Calculated properties

CuSc2SeS3 (R-3m) by r2SCAN → D(E_F) 0.43 per eV per atom